Calculated properties

Task: estimate the harmonic transition-state theory on RPBE//rev-vdW-DF2 result for scission of RhH(PF3)3* into Rh(PF3)3* and H* on Si-terminated MnP-type RhSi(011) (cell axes ordered b < a < c).
Answer: decadic logarithm of the forward rate coefficient in s⁻¹ at 200 °C 12.8, decadic logarithm of the forward rate coefficient in s⁻¹ at 300 °C 12.9, decadic logarithm of the forward rate coefficient in s⁻¹ at 400 °C 12.9 and log10 of the reverse rate constant in s⁻¹ at 300 °C, per site at unit coverages 9.6

Task: estimate the r2SCAN-D4//ωB97X-D3(BJ) result for the gas-phase dissociation Ti(OtBu)3 → Ti(OtBu)2 + OtBu (remark: not checked against measurements).
Answer: energy required to break the bond at T = 0 K 4.72 eV

Task: estimate the LAK on r2SCAN geometries result for a Zn atom (bonded to 3 O; to 4 O without the defect; 2.31 Å from the defect) at an O vacancy holding one H (charge -1; as H on metal; the missing O was bonded to 1 In, 1 Ga and 2 Zn; nearest metals Zn at 2.0 Å, In at 2.1 Å, Zn at 2.3 Å, Ga at 2.4 Å and Zn at 2.9 Å) in amorphous In-Ga-Zn oxide (In:Ga:Zn = 5:1:6) (remark: such values missed their lab check; a learned potential made the glass; it may ionize in a larger cell; metals trap two of the electrons, and in HSE06 such forms are almost never as stable as charge +1).
Answer: C_Q(⁶⁷Zn) 54.8 MHz

Q: What does rev-vdW-DF2 give for the BH2OC(CF3)(CHC(CF3)(O)) surface species on Ir(111) (remark: a bond is so stretched that an adsorbate may be little more than its pieces; some starts fell apart, so it may be short-lived)?
A: The d(B_ads–Ir_surf), shortest is 2.14 Å, the d(H_ads–Ir_surf), shortest is 1.66 Å, the d(O_ads–Ir_surf), shortest is 2.03 Å, the d(C_ads–Ir_surf), shortest is 2.09 Å, the d(B–H) in the adsorbate is 1.21 Å and the d(B–O) in the adsorbate is 1.49 Å.

Task: estimate the RPBE//r2SCAN+rVV10 result for the reaction Fe* + AlCl3(g) → [1 Al in Fe's place]* + FeCl3(g) at a top Fe atom (originally bonded to 5 O) on bare (01-12) surface of α-Fe2O3 (in-plane supercell area: 1.35 nm2) (remark: not checked against measurements).
Answer: conversion-step reaction energy (negative = exothermic) -0.42 eV

Task: estimate the RPBE + transition-state theory with r2SCAN vibrations result for CoSi [P213] (0.2 at.% excess Si) (remark: the same calculation in r2SCAN missed its lab check on diffusion in compounds; a lower path may exist).
Answer: Arrhenius activation energy of the mass-transport diffusion coefficient of complete formula units (not a tracer coefficient) at 300 °C 3.34 eV, log10 D of whole formula units (D in cm²/s, net transport, not tracer) at 100 °C -46.0, log10 D of whole formula units (D in cm²/s, net transport, not tracer) at 300 °C -29.3 and log10 D of whole formula units (D in cm²/s, net transport, not tracer) at 400 °C -25.1

Q: What does ωB97M-V/SMD//B3LYP-D4 give for the Ti(OH)3-OSi(OH)3 + HF2⁻ reaction in water (Ti–O bond breaking, Ti silicate cluster model) (3 extra explicit H2O, [etchant] = 1 M, incoming ligand coordinates to the metal first) (remark: this method missed its lab check; includes the metal's uptake of water; the metal may hold too few waters; forms with a further bridge, which can be much lower, were left out)?
A: The ΔEel(separated reactants → reactant complex) is -82.2 kJ mol⁻¹, the electronic energy of the first transition state (Ti-F bond formation) relative to the separated reactants is -70.7 kJ mol⁻¹, the ΔE_elec of Int1 (incoming non-aqua ligand coordinated to the metal, bond not yet cleaved) relative to infinitely separated reactants is -121.9 kJ mol⁻¹, the E_elec of the Ti–F bond-forming transition state TS2 relative to the sum of the isolated reactant energies is -102.9 kJ mol⁻¹, the ΔEel of INT2 vs. separated reactants (scissile bond intact, new non-aqua ligand on the metal) is -152.6 kJ mol⁻¹ and the relative electronic energy of TS3 (transfer of 2 H, separated reactants = 0) is -88.8 kJ mol⁻¹.

Task: estimate the ωB97M(2) with measured sublimation enthalpies and rev-vdW-DF2's formation energy of the solid result for the reaction 2 Ru(chd)(CO)3(g) + 3 SiH3N(CH3)2(g) → Ru2Si3(s) + 2 C6H6(g) + 3 CH3NCH2(g) + 6 CO(g) + 8 H2(g) (chd: 1,3-cyclohexadiene) (remark: the same calculation in ωB97M-V missed its lab check).
Answer: ΔH(298 K) of reaction 4.69 eV

Q: What does LDA give for tetragonal (P42/nmc) Hf0.5Zr0.5O2 doped with 6.25 at.% Si (cation basis) (polar-phase (001) in-plane lattice, ε∥ = -1%, this phase in its lowest-energy epitaxial orientation, single quasirandom Hf15Zr15Si2O64 supercell) (remark: not checked against measurements; the tetragonal cell is distorted, and is tetragonal only on average)?
A: The smallest pseudocubic lattice constant is 4.929 Å, the intermediate edge length of the pseudocubic cell is 5.024 Å and the longest pseudocubic lattice parameter is 5.174 Å.

Task: estimate the DLPNO-CCSD(T)/CBS//B3LYP-D4 plus ωB97M-V/SMD solvation result for aqueous-phase Si–H hydrolysis of Si(OH)F2-H by H2O (in neat water with 3 additional explicit waters, associative route) (remark: this method missed its lab check; the change with temperature is unreliable).
Answer: log10(k_Eyring/s⁻¹) per bond at 80 °C in pure water -1.2 and log10(k_Eyring/s⁻¹) per bond at 160 °C in pure water 0.0

Q: What does ωB97M-V/C-PCM//B3LYP-D4 give for Si–Ge bond cleavage in SiH(GeH3)(OH)-GeH3 (a cluster model of SiGe) by F⁻ in aqueous solution (3 extra explicit H2O, [etchant] = 1 M, associative pathway) (remark: this method missed its lab check)?
A: The relative Gibbs energy of the post-reaction complex (25 °C, separated reactants as zero) is -52.0 kJ mol⁻¹.

Q: What does PBEsol on r2SCAN+rVV10 geometries give for Al substituting for Hf paired with an O vacancy at the 180° domain wall on (110) in polar orthorhombic (Pca2₁) HfO2 (with the tetragonal pattern reversed and the polar layers in register, charge +1, defect at (0, 0, 0) and (0.25, -0.25, 0.25) of the non-polar parent's cell, 3-fold O site, one defect per 73 Å² of wall, wall moving with oxygen crossing the cation plane) (remark: not checked against measurements; depends on the cell's width; an upper bound; uncorrected for its images' field, which can attract the wall)?
A: The easier-direction activation barrier for a domain-wall step across the defect is 0.207 eV, the domain-wall step barrier through the defect, harder direction is 0.863 eV, the overall activation energy for the domain wall to cross the defect, easier direction is 1.012 eV and the overall energy barrier for the domain wall to pass the defect, harder direction is 1.012 eV.

Q: What does DD-RSH-CAM give for an Ar_i center in wurtzite ZnO (remark: a lower state may be missing; the carriers may be the host's own; the host's gap may be too wide; this method missed its lab check)?
A: The E(1+/0) - E_VBM is 1.73 eV and the E_CBM - E(1+/0) is 2.21 eV.

Q: What does ωB97M-V/SMD//B3LYP-D4 with 12 explicit outer waters give for aqueous complex formation ([Ni(H2O)6]^2+ + SO4^2- = [Ni(SO4)(H2O)5] + H2O) (ligand, in any protonation state: sulfate) (remark: this method missed its lab check; the method's mean absolute error on like measurements is 1.8 log units)?
A: The common logarithm of the equilibrium binding constant at 25 °C is 4.5 and the standard Gibbs free energy of reaction at 25 °C is -25.6 kJ mol⁻¹.

Q: What does HSE06 give for interstitial H near the interface of Al2O3 on Al0.25Ga0.75N(0001) (5.0 Å into the amorphous Al2O3 from interface 1, the Ga face, (0001), of Al0.25Ga0.75N against Al2O3, bonded to 1 O at charge +1, bonded to 2 Al at charge -1) (remark: one site in one model; its depth differs with its charge; this method missed its lab check; includes rebonding)?
A: The ΔQ between the relaxed geometries of charge states +1 and -1 is 8.3 amu^½ Å.

Task: estimate the HSE06 on r2SCAN geometries result for an O atom (of a hydroxyl; neighbours Ga at 1.96 Å (which has 5 O), In at 2.26 Å (6 O); H at 0.993 Å; 0.99 Å from the defect) at interstitial H (charge -1; as a hydroxyl; nearest metals Ga at 2.6 Å, In at 2.7 Å, In at 2.8 Å, In at 2.9 Å and Zn at 2.9 Å) in amorphous 1:4:1 indium-gallium-zinc oxide (remark: such values missed their lab check; a learned potential made the glass; metals trap two of the electrons, and in HSE06 such forms are almost never as stable as charge +1; includes a lasting rearrangement of the glass).
Answer: ¹⁷O NMR quadrupolar coupling parameter C_Q -4.63 MHz and ηQ 0.32

Q: What does HSE06 on r2SCAN geometries give for a Ga atom (neighbours O at 1.81, 1.85 and 1.85 Å; H at 1.64 Å; nearest metal Ga at 3.06 Å; 1.64 Å from the defect) at an O vacancy holding two H (charge 0; as two H on metals; the missing O was bonded to 2 Ga and 1 Zn; nearest metals Ga at 1.7 Å, Zn at 2.0 Å, Ga at 2.0 Å, Ga at 3.1 Å and In at 3.4 Å) in amorphous 1:3:2 indium-gallium-zinc oxide (remark: such values missed their lab check; a learned potential made the glass)?
A: The NQCC C_Q for Ga-71 is 8.7 MHz and the ηQ is 0.25.

Q: What does rev-vdW-DF2//r2SCAN+rVV10 give for the reaction Ru(dmbd)(CO)3 → Ru(dmbd)(CO)2* + CO* (Ru(dmbd)(CO)3 = tricarbonyl(2,3-dimethylbutadiene)ruthenium) at a full inhibitor layer of bis(dimethylamino)dimethylsilane (bound by SiMe2(NMe2)2 → SiC6H17N2* + ½ H2; 1.9 per nm²), less one molecule per cell, on clean Ru(0001) (1.57 nm² periodic slab model) (remark: not checked against measurements)?
A: The ETS − E(separated reactants) is -2.95 eV, the Ea from the adsorbed state is 0.20 eV and the reaction energy from the separated reactants to the adsorbed products is -3.20 eV.

Q: What does LAK ΔSCF on r2SCAN geometries give for an O atom (neighbours Zn at 1.80 Å (which has 3 O), In at 2.07 Å (6 O), In at 2.14 Å (6 O)) in amorphous 4:2:3 indium-gallium-zinc oxide (undefected host, quenched structure no. 1) (remark: not checked against measurements; a learned potential made the glass)?
A: The EB(O 1s) − ⟨EB(O 1s, defect-free film)⟩ is 0.18 eV.

Task: estimate the rev-vdW-DF2 result for an adatom of Se on free-standing monolayer 1T-PtSe2 (remark: depends on the cell's size; such values missed their lab check).
Answer: E(1+/0) - E_VBM -0.55 eV, E_CBM - E(1+/0) 1.86 eV, position of the +1/0 defect transition level relative to E_vac -6.42 eV, E(0/1−) - E_VBM 1.78 eV, E_CBM - E(0/1−) -0.48 eV and position of the 0/-1 defect transition level relative to E_vac -4.08 eV

Task: estimate the PBEsol on HSE06 geometries result for a Cr_Si center in 4H-SiC (4H polytype, charge -2, spin 2, on the quasi-cubic site of Si, about C3v symmetry, nucleus: Si with 4 C at 1.83 to 1.92 Å, 3.09 Å from the atom with the most spin, mean of 3 alike).
Answer: Voronoi spin population of the atom 0.040 electrons

Q: What does rev-vdW-DF2//r2SCAN+rVV10 give for acetic acid adsorbed on Si(111), with one CH3 on each top Si atom (non-dissociative adsorption, θ = 0.87 nm⁻²) (remark: not checked against measurements)?
A: The binding energy to the surface (negative if bound) is -0.23 eV.

Q: What does r2SCAN+rVV10 give for polar orthorhombic (Pca21) Hf0.5Zr0.5O2 ((111) film at +1% biaxial strain, one quasi-random Hf16Zr16O64 cell, uniform polarization reversal with the polar and spacer layers swapping roles) (remark: another path to the same state is lower)?
A: The V/N_cation at the transition state is 35.56 Å3 and the calculated energy gap (at the transition state) is 5.08 eV.

Task: estimate the r2SCAN ΔSCF on r2SCAN+rVV10 geometries result for a C atom (in C6H17N2OZr; bonded to 2 H, N and C; one of 2 alike) of the adsorbed product of the step O-Zr(NEtMe)3* + H2O → O-Zr(NEtMe)2(OH)* + HNEtMe (earlier: Zr(NEtMe)4 binds at O-H and loses NEtMe as HNEtMe) on hydroxylated monoclinic ZrO2(-111), with 4.5 bridging OH per nm² (coverage 0.75 per nm²) (remark: its lab check passed, but had no case like this; the product may have lower forms).
Answer: C 1s core-electron binding energy (CEBE) from the adsorbate-free substrate's vacuum level on a scale anchored to one measured line 290.48 eV